Computed values

Task: estimate the r2SCAN with HSE06 band edges result for Zr-site Hf in ferroelectric orthorhombic zirconia (in the growth that favours it most, with chemical potentials relative to the elements of -0.68 eV for Hf and -0.46 eV for Zr) (remark: not checked against measurements).
Answer: formation energy with Fermi level at valence band top (charge +2) -1.11 eV, formation energy with Fermi level at valence band top (charge 0) 0.07 eV and formation energy with Fermi level in mid gap 0.07 eV

Task: estimate the HSE06 on r2SCAN geometries result for an O atom (neighbours Ga at 1.80 Å (which has 3 O), Zn at 1.97 Å (4 O), Zn at 2.00 Å (4 O); 2.63 Å from the defect) at an O vacancy (charge +1; the missing O was bonded to 2 Ga and 1 Zn; nearest metals Ga at 1.8 Å, Ga at 1.8 Å, Zn at 2.2 Å, Ga at 3.2 Å and In at 3.4 Å) in amorphous InGaZnO₄ with a low mass density of 5.24 g cm⁻³ (remark: a learned potential made the glass; this form is never the stable one in HSE06).
Answer: net s spin on the atom (in its PAW sphere) 0.006 electrons and net p spin on the atom (in its PAW sphere) 0.053 electrons

Task: estimate the transition-state theory on rev-vdW-DF2//r2SCAN+rVV10 result for the etch step (*O)Si(CH3)3 + HF(g) + HF(g) → *OH + HF(g) + SiF(CH3)3(g) (HF breaking the last Si-O back bond, with a second HF as the proton's relay) on trimethylsilylated α-cristobalite SiO₂(101) with 2.4 OSiMe3 and 2.4 OH per nm² (1.63 nm² cell) (remark: r2SCAN+rVV10 missed its lab check on barriers; a higher saddle may lie on the way).
Answer: log10 of the rate constant of crossing the barrier in s⁻¹ (from the adsorbed state, 25 °C) -11.5, log10 of the rate constant of crossing the barrier in s⁻¹ (from the adsorbed state, 250 °C) -1.3 and log10 of the rate constant of crossing the barrier in s⁻¹ (from the adsorbed state, 600 °C) 4.1

Q: What does r2SCAN ΔSCF on r2SCAN+rVV10 geometries give for a surface O atom (bonded to 2 Al, and to W of the adsorbate; 0.6 Å above the adsorbate-free surface's top heavy atom) beside intact adsorbed WF6 on bare α-Al₂O₃ (0001) substrate (coverage 0.73 per nm²) (remark: its lab check passed, but had no case like this; partly dissociated, with a bond stretched by over 18%; at best metastable, as a reacted form is lower; a bond of the surface opens; less sure, as electrons probably drifted into a level that the hole pulls down)?
A: The core-level O 1s binding energy (from the vacuum level of the adsorbate-free surface, calibrated to one measured line) is 537.21 eV, the core-level O 1s binding-energy shift (relative to the substrate's own line) is 1.87 eV and the final-state (screening) part of the O 1s shift (relative to the substrate's own line) is -0.44 eV.

Task: estimate the transition-state theory on rev-vdW-DF2 with r2SCAN+rVV10's prefactor result for a single Au adatom on Si(100)-(2×1), with one Cl on each dimer atom (remark: the same calculation in r2SCAN+rVV10 missed its lab check on barriers; it lies within the top layers, so is no ordinary adatom).
Answer: rate per path of hopping in the second easiest direction (25 °C) 0.0012 s⁻¹, rate per path of hopping in the second easiest direction (100 °C) 0.95 s⁻¹, rate per path of hopping in the second easiest direction (250 °C) 2000 s⁻¹ and rate per path of hopping in the second easiest direction (400 °C) 140000 s⁻¹

Q: What does r2SCAN+rVV10 give for the reaction [C6H5N]H* + RuCp2 → [C6H5N]Ru(C5H5)* + CpH (RuCp2 = bis(cyclopentadienyl)ruthenium) at a full inhibitor layer of aniline (bound by aniline → C6H6N* + ½ H2; 1.9 per nm²) on clean Ru(0001) surface (1.57 nm² cell)?
A: The Bader charge of the reacting N atom at the transition state is -1.12 e, the Bader charge of the reacting H atom at the transition state is 0.24 e, the Bader charge of the reacting Ru atom at the transition state is 0.84 e and the Bader charge of the reacting C atom at the transition state is -0.22 e.

Task: estimate the optB88-vdW//r2SCAN+rVV10 result for the reaction [C4H9O3P]H* + Ru(EtCp)2 → [C4H9O3P]Ru(EtCp)* + EtCpH (Ru(EtCp)2 = bis(ethylcyclopentadienyl)ruthenium) at a full inhibitor layer of butylphosphonic acid (bound by BuPO3H2 + OH* → PC4H10O3* + H2O; 4.7 per nm²) on amorphous Ta2O5 with 4.7 OH per nm² (1.27 nm² cell) (remark: not checked against measurements; from a constrained structure, not a true saddle; one patch of a glass that a learned potential made; the slab has a lower form).
Answer: transition-state energy (relative to the separated reactants) 5.03 eV and activation barrier (from the adsorbed state) 5.98 eV

Q: What does r²SCAN give for an In atom (bonded to 5 O; 2.83 Å from the defect) at an O vacancy holding two H (charge +2; as one H on metal and a hydroxyl; the missing O was bonded to 2 In, 1 Ga and 1 Zn; nearest metals Ga at 1.8 Å, In at 2.2 Å, Zn at 2.5 Å, In at 2.5 Å and In at 3.6 Å) in amorphous In-Ga-Zn-O (In:Ga:Zn = 2:3:1) (remark: such values missed their lab check, which had only other elements; a learned potential made the glass)?
A: The quadrupole coupling C_Q of ¹¹⁵In is 288 MHz and the field-gradient asymmetry η is 0.54.

Q: What does LAK on r2SCAN geometries give for an O atom (bonded to 3 In; 2.65 Å from the defect) at interstitial H (charge -1; as H on metal; nearest metals In at 1.9 Å, In at 2.0 Å, In at 2.9 Å, In at 3.1 Å and In at 3.1 Å) in amorphous In₂O₃ (remark: such values missed their lab check; a learned potential made the glass; usually not the lowest form at this charge)?
A: The quadrupole coupling C_Q of ¹⁷O is 4.34 MHz.

Q: What does transition-state theory on rev-vdW-DF2//r2SCAN+rVV10 give for the reaction SiMe(NMe2)3 → C7H20N3Si* + H* (by C-H scission, with the H going to the surface's N; SiMe(NMe2)3 = tris(dimethylamino)(methyl)silane) on bare TiN(100) surface (1.16 nm² cell, gas at 10 Pa) (remark: this method missed its lab check on sticking probabilities; the product can fall back, so it assumes a further step that takes 1 s; with estimated vibrations)?
A: The log10 of the net rate per site in s⁻¹, ignoring competing reactions (150 °C) is -18.2, the log10 of the net rate per site in s⁻¹, ignoring competing reactions (250 °C) is -18.3, the log10 of the net rate per site in s⁻¹, ignoring competing reactions (350 °C) is -18.3 and the log10 of the net rate per site in s⁻¹, ignoring competing reactions (450 °C) is -18.3.

Q: What does transition-state theory on ωB97M-V//r2SCAN+rVV10 give for benzaldehyde adsorbed on amorphous HfO2 with 6.7 OH per nm² (1.19 nm² cell, gas at 10 Pa) (remark: not checked against measurements; one patch of a glass that a learned potential made)?
A: The log10 of the equilibrium fractional coverage by the intact molecule, ignoring reactions (250 °C) is -0.8.

Task: estimate the PBEsol on r2SCAN+rVV10 geometries result for the short-circuited Pt/PbTiO₃/Pt heterostructure (tetragonal P4mm film, all layers (001)-oriented) (17 cation planes thick, ending in TiO2, at -3% biaxial strain, fcc Pt strained to fit the film, abrupt single-domain model) (remark: not checked against measurements).
Answer: out-of-plane electric field in the film (negative if it opposes the polarization) 0.6 MV/cm

Task: estimate the transition-state theory on rev-vdW-DF2//r2SCAN+rVV10 result for the reaction HfCp(NMe2)3 → C11H22HfN3* + H* (by C-H scission; HfCp(NMe2)3 = (cyclopentadienyl)tris(dimethylamido)hafnium) at a full inhibitor layer of 1-hexyne (bound by BuCCH → C6H9* + ½ H2; 6.1 per nm²), less one molecule per cell, on bare Cu(111) (1.48 nm² cell, gas at 10 Pa) (remark: not checked against measurements; a surface atom is drawn up, over an unknown barrier; from a constrained structure, not a true saddle; with estimated vibrations).
Answer: Arrhenius activation energy of the reaction from the adsorbed state (250 °C) 3.16 eV, log10 of the rate constant of the reaction from the adsorbed state in s⁻¹ (250 °C) -17.7 and log10 of the reaction probability per collision (250 °C) -32.0

Task: estimate the r2SCAN+rVV10//rev-vdW-DF2 result for arsenopyrite-type rhodium diphosphide (P2₁/c) (remark: not checked against measurements).
Answer: harmonic enthalpy of formation at 298 K (from solid Rh and black phosphorus) -0.746 eV/atom

Q: What does HSE06 on r2SCAN+rVV10 geometries give for non-polar orthorhombic (Pbcn) Hf₀.₅Zr₀.₅O₂ with Sn on 6.25% of the cation sites and uncompensated vacancies on 1.56% of the O sites (stress-free, one quasi-random Hf15Zr15Sn2O63 cell) (remark: not checked against measurements)?
A: The computed band gap (counting any defect levels) is 4.2 eV.

Task: estimate the r²SCAN result for substitutional N at the O site in a-InGaZnO with In:Ga:Zn = 4:1:1 (at an O site originally bonded to Ga at 1.85 Å, Ga at 1.87 Å, In at 2.13 Å) (remark: a learned potential made the glass; not checked against measurements, and a related check on crystals missed; one site in one model).
Answer: transition level above valence band (+1/-1) 0.52 eV

Task: estimate the optB88-vdW//rev-vdW-DF2 result for the (10-12) surface of NbSi2 (P6422) (outer planes as cut: NbSi/Nb/NbSi/Si at depths of 0.0/0.5/0.9/1.3 Å) (remark: not checked against measurements).
Answer: work function 4.0 eV
When NbSi2 (P6222) is measured, the work function is 4.19 eV (298 K).

Task: estimate the LDA result for the Ruddlesden-Popper phase Ca₃Ti₂O₇ ((001) film at -2% biaxial strain, space group Cmc21, the ideal Ruddlesden-Popper cell's axes a ≤ b, single domain at 0 K and fixed strain) (remark: the same calculation in r2SCAN+rVV10 missed its lab check; the cell is polar, so this may be a frozen ferroelectric's response).
Answer: mean static permittivity 53.2, static permittivity normal to the film 27.9, static permittivity along a 65.8, static permittivity along b 65.8 and static permittivity along c 27.9

Task: estimate the r2SCAN+rVV10 result for the band of the bend of NH bonded to two Si (the 2nd highest in wavenumber of 4 such; one mode per cell) at the reacting site after the step N-HfCl3* + NH3 → N-HfCl2(NH2)* + HCl (earlier: HfCl4 binds at N-H and loses Cl as HCl) on β-Si3N4(0001) with 6.0 NH2 and 6.0 NH per nm² (1.5 nm² cell) (remark: not checked against measurements; the product may have lower forms).
Answer: infrared intensity (per cell, field normal to the surface) 3.2 km/mol

Task: estimate the rev-vdW-DF2//r2SCAN+rVV10 result for the etch step XeF2(g) → 2 F (each on 1 Ti) + Xe (on 1 Ti) (XeF2 breaking its Xe-F bond) on bare C54-TiSi2(001) (1.57 nm² cell) (remark: not checked against measurements; its electronic state is in doubt; the surface is metastable, as it has a lower form).
Answer: reaction energy (from the separated reactants to the product) -8.00 eV

Task: estimate the ωB97X-D3(BJ) result for the MoO₂Br₂ + H₂O₂ → MoO₂(OOH)Br + HBr protolysis transition state in the gas phase (singlet path).
Answer: magnitude of the imaginary frequency 688 cm-1 and total Hirshfeld charge on the first reactant's atoms -0.07 e

Task: estimate the r²SCAN result for a pair made of Zr-site Y and the H interstitial in HfZrO₄ (HZO) (Pc) (polar orthorhombic phase, Hf and Zr in alternate (001) planes, charge 0, atom: Y with 7 O at 2.15 to 2.41 Å and 1 H at 2.42 Å, part of the defect).
Answer: Bader charge of Y (ground state) 2.23 e

Q: What does rev-vdW-DF2 give for adsorbed CH₃C(O)₂CC(CH₂)O on Rh(211)?
A: The net Bader charge on the adsorbate is -1.36 e, the work function change on adsorption (one adsorbate per 1.07 nm²) is -0.20 eV and the highest harmonic wavenumber of the adsorbate is 3071 cm-1.

Task: estimate the rev-vdW-DF2 result for Mo(NH₃)(CO)₃* → Mo(CO)₃* + NH₃* on the Mo/N-terminated β-Mo₂N(001) surface.
Answer: Mo-N distance in the transition state (breaking bond) 2.71 Å, magnitude of the transition state's imaginary frequency (rigid slab) 159 cm-1, net Bader charge on the adsorbate in the transition state -1.68 e and zero-point correction to the forward barrier -0.06 eV